First-principles data

We ran DFT (r2SCAN) on Hg6(AsO4)(BO3) (R3) and found that its density ρ is 8.70 g/cc and its cohesive energy is 3.03 eV per atom.
We ran r²SCAN+rVV10 on InTeI (Pmmn, orthorhombic) and found that its density ρ is 5.83 g/cc, its energy above the lowest-energy combination of other phases is 67 meV/atom and its cohesive energy is 2.66 eV per atom. As measured, InTeI (monoclinic, P21/c) has a density of 5.07 g/cm³ (experimental density, not X-ray).
When Fe₃Pd (Fm-3m, cubic) is calculated with DFT (r2SCAN), the density ρ is 8.82 g/cc, the energy above the lowest-energy combination of other phases is 73 meV/atom, the cohesive energy is 4.51 eV per atom and the total DOS at the Fermi energy is 0.61 per eV per atom.
When CsZnCl₃ (Amm2, orthorhombic) is calculated with DFT (r2SCAN), the density ρ is 3.49 g/cc, the energy above the lowest-energy combination of other phases is 24 meV/atom and the cohesive energy is 2.99 eV per atom.
We ran DFT (r2SCAN) on Ca₅Pt₃ (I4/mcm, tetragonal) and found that its density ρ is 6.73 g/cc, its energy above the lowest-energy combination of other phases is 33 meV/atom, its cohesive energy is 4.28 eV per atom and its total DOS at the Fermi energy is 0.30 per eV per atom.
We ran DFT (r2SCAN) on BaTl4 (I4/mmm) and found that its density ρ is 9.41 g/cc, its energy above the lowest-energy combination of other phases is 30 meV/atom, its cohesive energy is 2.37 eV per atom and its total DOS at the Fermi energy is 0.39 per eV per atom.
We ran DFT (r2SCAN) on TbPO4 (I41/amd) and found that its density ρ is 5.82 g/cc and its energy above the lowest-energy combination of other phases is -200 meV/atom.
We ran DFT-PBEsol on BiCuO₂ (P2₁/m, monoclinic) and found that its density ρ is 7.97 g/cc.
We ran DFT (r2SCAN) on AgInSiS4 (I-4) and found that its density ρ is 3.71 g/cc, its energy above the lowest-energy combination of other phases is 2 meV/atom and its cohesive energy is 3.77 eV per atom.
We ran DFT-PBEsol on CsPd₂H (Fd-3m, cubic) and found that its density ρ is 8.03 g/cc.
When CsHgScSe₃ (Cmcm, orthorhombic) is calculated with r²SCAN+rVV10, the density ρ is 5.85 g/cc, the energy above the lowest-energy combination of other phases is 41 meV/atom and the cohesive energy is 3.62 eV per atom.
When Mg₃Ti₂B₁₀ (Cmmm, orthorhombic) is calculated with DFT (r2SCAN), the density ρ is 3.39 g/cc, the energy above the lowest-energy combination of other phases is 49 meV/atom, the cohesive energy is 5.60 eV per atom and the total DOS at the Fermi energy is 0.23 per eV per atom.
When Mg₄Cd₂In₂Te (P-3m1, trigonal) is calculated with DFT (r2SCAN), the density ρ is 5.02 g/cc, the energy above the lowest-energy combination of other phases is 277 meV/atom, the cohesive energy is 1.83 eV per atom and the total DOS at the Fermi energy is 0.38 per eV per atom.
When wurtzite CuH is calculated with DFT (r2SCAN), the density ρ is 6.83 g/cc, the energy above the lowest-energy combination of other phases is 109 meV/atom and the cohesive energy is 3.00 eV per atom. Experiment gives it a density of 6.38 g/cm³ (298 K).
When Mg₄Ag₃Bi (P4/mmm, tetragonal) is calculated with DFT (r2SCAN), the density ρ is 6.51 g/cc, the energy above the lowest-energy combination of other phases is 94 meV/atom, the cohesive energy is 2.36 eV per atom and the total DOS at the Fermi energy is 0.26 per eV per atom.
When Na2LiSbSe3 (P212121) is calculated with r²SCAN+rVV10, the density ρ is 3.83 g/cc, the energy above the lowest-energy combination of other phases is 31 meV/atom and the cohesive energy is 3.09 eV per atom.
We ran DFT (r2SCAN) on Sc₄Os₇Ge₆ (Im-3m, cubic) and found that its density ρ is 12.03 g/cc, its cohesive energy is 6.14 eV per atom and its total DOS at the Fermi energy is 0.866 per eV per atom.
When scheelite-type PbThV₂O₈ (I-4, tetragonal) is calculated with DFT (r2SCAN), the density ρ is 6.93 g/cc, the energy above the lowest-energy combination of other phases is 8 meV/atom and the cohesive energy is 6.22 eV per atom.
We ran r²SCAN+rVV10 on In₂GeI₄ (Pbam, orthorhombic) and found that its density ρ is 4.98 g/cc, its energy above the lowest-energy combination of other phases is 116 meV/atom and its cohesive energy is 2.55 eV per atom.
We ran DFT (r2SCAN) on KAuTe (P6₃/mmc, hexagonal) and found that its density ρ is 6.42 g/cc, its energy above the lowest-energy combination of other phases is -49 meV/atom and its cohesive energy is 2.95 eV per atom.
We ran DFT (r2SCAN) on SrBON (P2₁/c, monoclinic) and found that its density ρ is 4.18 g/cc, its energy above the lowest-energy combination of other phases is 0 meV/atom and its cohesive energy is 6.08 eV per atom.
We ran rev-vdW-DF2 on Sr₃Sn₂GeTe₆ (Pm, monoclinic) and found that its density ρ is 5.33 g/cc and its energy above the lowest-energy combination of other phases is 38 meV/atom.
We ran DFT (r2SCAN) on LiCa₂NiN₂ (Pmmm, orthorhombic) and found that its density ρ is 3.18 g/cc, its energy above the lowest-energy combination of other phases is -11 meV/atom and its cohesive energy is 4.11 eV per atom.
We ran DFT (r2SCAN) on RbLiS (P4/nmm, tetragonal) and found that its density ρ is 2.92 g/cc, its energy above the lowest-energy combination of other phases is -29 meV/atom and its cohesive energy is 3.15 eV per atom.
When RbReO₂Cl₄ (Cm, monoclinic) (nonmagnetic calculation) is calculated with r²SCAN+rVV10, the density ρ is 3.78 g/cc and the cohesive energy is 3.93 eV per atom.
We ran DFT (r2SCAN) on olivine-type NaLuSiO₄ and found that its density ρ is 5.45 g/cc, its energy above the lowest-energy combination of other phases is -31 meV/atom and its cohesive energy is 6.26 eV per atom.
When LiLuO₂ (R-3m, rhombohedral) is calculated with DFT (r2SCAN), the density ρ is 7.72 g/cc, the energy above the lowest-energy combination of other phases is 76 meV/atom and the cohesive energy is 6.00 eV per atom.
We ran DFT-PBEsol on PrRh₃B₂ (P6/mmm, hexagonal) and found that its density ρ is 9.83 g/cc and its total DOS at the Fermi energy is 0.55 per eV per atom.
When RuIrBe2 (Fm-3m) is calculated with DFT (r2SCAN), the density ρ is 12.08 g/cc, the energy above the lowest-energy combination of other phases is 90 meV/atom, the cohesive energy is 5.63 eV per atom and the total DOS at the Fermi energy is 0.71 per eV per atom.
When YSn₃Sb₄ (Pm-3m, cubic) is calculated with DFT-PBE, the density ρ is 6.39 g/cc, the energy above the lowest-energy combination of other phases is 86 meV/atom, the cohesive energy is 3.27 eV per atom and the total DOS at the Fermi energy is 0.60 per eV per atom.
We ran DFT (r2SCAN) on KCu4P2 (Cmmm) and found that its density ρ is 4.84 g/cc, its cohesive energy is 3.54 eV per atom and its total DOS at the Fermi energy is 0.342 per eV per atom.
We ran r²SCAN+D4 on BiCl3 (P-3) and found that its density ρ is 4.77 g/cc. When BiCl3 (Pna21) is measured, the density is 4.75 g/cm³ (given as specific gravity).